A neutral Nb vacancy in CaTiNbIr2 [I-4m2] (25-atom cell) was studied in v2-sregTM, where its DOS within ~0.4 eV of EF equals 0.711 states/eV per atom.
Within EAM (force field), Ta6AgAu3 [Amm2, No. 38] (remark: doubtful: it relaxed to a cell whose proportions differ from the given one's by over 8%) is found to have a bulk modulus K of 153 GPa.
A (100) surface slab of TiPt5 (approximately 10 Å thick) was studied in HISS, where its work function Φ equals 5.13 eV.
Within r2SCAN meta-GGA, MoPd2 [R-3m, No. 166] is found to have a DOS within ~0.2 eV of EF of 0.997 states/eV per atom and an avg. Fermi velocity vF of 4.362 10⁵ m/s.
Within GGA-PBEsol, the point defect In_Ga in Ca2Mg3Ga [R-3m, No. 166] (substituted fraction x = 1/4) is found to have a ΔE_sub of -0.18 eV.
Within GGA-PBEsol, the (010) surface of Sc6SiS5 [C2/m] (5.5 Å film) is found to have a surface energy σ of 1.17 J/m².
Within r2SCAN+SOC, the (100) surface of Pd5In2Ge [Pbam] (8.4 Å film) is found to have a theoretical bandgap of 0.00 eV.
Within r2SCAN meta-GGA, the TaW2Mo4 (110) surface [I4mm, No. 107] (6.7 Å thin film) is found to have a work function Φ of 4.74 eV.
The point defect Si_Al in Ta3Ru4Al [P4/mmm, No. 123] (substituted fraction x = 1/4) was studied in r2SCAN meta-GGA, where its unit-cell parameter a equals 3.059 Å, its unit cell dimension c equals 12.93 Å, its average distance from the impurity site to the 8 nearest atoms equals 2.596 Å and its relative change in mean atomic volume equals -0.431 %.
Within HSE06 hybrid DFT, the point defect Te_Cl in K2MgCl2I2 [I4/mmm, No. 139] (substituted fraction x = 1/10) is found to have a ΔE_sub of 3.33 eV.
CeCrS3 [Pnma] was studied in GGA-PBEsol (remark: doubtful), where its net magnetization equals 0.72 μB/atom.
the Cs2WBr6 (111) surface [Fm-3m, No. 225] (6.1 Å thin film) was studied in r2SCAN meta-GGA, where its work function Φ equals 4.08 eV.
Within HISS, the CaNi2P4 (010) surface [Fddd, No. 70] (11.5 Å thin film) is found to have a DOS within ~0.2 eV of EF of 0.283 states/eV per atom.
Within PET-OMAD-S (machine-learned potential), Mg2LaAu4Zn [R-3m, No. 166] (remark: without LO-TO splitting) is found to have a highest-frequency Γ mode without LO–TO splitting of 257 cm⁻¹.
The point defect Ga_i^{×} in La3GaO [P4/mmm, No. 123] (calculated in a cell of 25 atoms) was studied in HSE06 hybrid DFT, where its DOS within ~0.4 eV of EF equals 0.602 states/eV per atom.
the Ca2Au2Zn (100) surface [P4/mbm, No. 127] (3.7 Å thin film) was studied in r2SCAN meta-GGA (remark: doubtful), where its DOS within ~0.2 eV of EF equals 0.508 states/eV per atom.
VMnGaC [P-3m1, No. 164] was studied in r2SCAN meta-GGA, where its DOS within ~0.4 eV of EF equals 0.464 states/eV per atom, its spin polarisation in the vicinity of the Fermi level equals -22.70 % and its maximum site-projected spin moment equals 2.522 Bohr magnetons.
Within DFT-LDA, Mg4Cu2AuGe [C2/m, No. 12] (remark: doubtful: it includes the strain energy of another functional's geometry) is found to have a ΔE_mix vs. R-3m Mg4Au3Ge and R-3m Mg4Cu3Ge of -13.47 meV/atom.
Within r2SCAN+D3(BJ), Li3LaAs2 [P-3m1, No. 164] is found to have a formation energy from the elements of -1.22 eV per atom.
Within HSE06 hybrid DFT, the point defect Vac_In^{×} (site 1 of 2) in AgCuIn4 [Cccm, No. 66] (pure-element reservoirs, 36-atom supercell) (remark: doubtful: it includes the strain energy of another functional's geometry) is found to have a defect formation enthalpy ΔHf of 0.75 eV.
the RbCo3O6 (010) surface [C2/m, No. 12] (4.2 Å thin film) was studied in GGA-PBEsol, where its DOS within ~0.2 eV of EF equals 0.657 states/eV per atom, its spin polarisation in the vicinity of the Fermi level equals -56.02 % and its maximum site-projected spin moment equals 1.752 Bohr magnetons.
The (100) surface of BaFeRhAs2 [I-4m2] (7.9 Å film) was studied in GGA-PBEsol (remark: doubtful), where its net magnetization equals 0.14 μB/atom.
Within r2SCAN meta-GGA, the point defect Ca_Bi^{×} (site 1 of 2) in Ca3BiO6 [R-3, No. 148] (calculated in a cell of 40 atoms) is found to have a DOS within ~0.4 eV of EF of 1.076 states/eV per atom.
Within r2SCAN meta-GGA, the Hf3Si (111) surface [Pm-3m, No. 221] (7.3 Å thin film) is found to have a DOS within ~0.2 eV of EF of 1.135 states/eV per atom.
Within HISS, the ZrTi5C6 (010) surface [C2/m, No. 12] (4.6 Å thin film) is found to have a work function Φ of 4.24 eV.
Within GGA-PBEsol, the SrMgAl4 (10-10) surface [P6/mmm, No. 191] (8.0 Å thin film) is found to have a work function Φ of 4.37 eV.
Within r2SCAN meta-GGA, Ge substituting for Si (5-fold site) in Ba2Au4AgSi3 [C222] (1 in 9) is found to have a ΔE_sub of -0.18 eV.
Within HSE06 hybrid DFT, the point defect P_Se in a sheet of HfPtS3Se (25% P-doped) is found to have an out-of-plane distance between the outermost atoms of 3.051 Å, an average distance from the impurity site to the 3 nearest atoms of 2.467 Å and a ΔA_atom/A_atom of 0.265 %.
Within r2SCAN+SOC, YbAl2Si2 [P-3m1, No. 164] (remark: doubtful) is found to have a DOS within ~0.2 eV of EF of 2.914 states/eV per atom.
Within HSE06 hybrid DFT, the point defect Be_Si (site 3 of 3) in BaSi2 [Pnma, No. 62] (substituted fraction x = 1/16) (remark: doubtful: it includes the strain energy of another functional's geometry) is found to have a ΔE_sub of 2.15 eV.
Within r2SCAN meta-GGA, the Nb4Pt (110) surface [C2/m, No. 12] (13.0 Å thin film) is found to have an average nearest-neighbor distance of 2.702 Å, a vertical distance between the film's topmost and bottommost nuclei of 11.81 Å and a shortest interatomic distance of 2.587 Å.
Within GGA-PBEsol, Fe substituting for Mn in MnPtNi2N [P4/mmm] (1 in 8) (remark: doubtful: it relaxed to a cell whose proportions differ from the given one's by over 8%) is found to have a DOS within ~0.4 eV of EF of 1.018 states/eV per atom, a spin polarisation in the vicinity of the Fermi level of -5.79 %, a total magnetic moment per cell of 0.375 Bohr magnetons and a maximum site-projected spin moment of 2.677 Bohr magnetons.